| Formula | System | Functional | Remark | Stable charge with the Fermi level at the VBM of amorphous Hf0.5Zr0.5O2 [e] | Stable charge with the Fermi level at the CBM of amorphous Hf0.5Zr0.5O2 [e] |
|---|---|---|---|---|---|
| missing O atom near the interface of amorphous Hf0.5Zr0.5O2 with amorphous SiO2 | interface 1, depth 2.7 Å into a-Hf0.5Zr0.5O2, CN(Hf) = 2, CN(Zr) = 1 | DFT (r2SCAN) | one site in one model; shallow levels aren't counted; includes a wider rearrangement of the stack; a lower structure may be missing | 2 | 0.00 |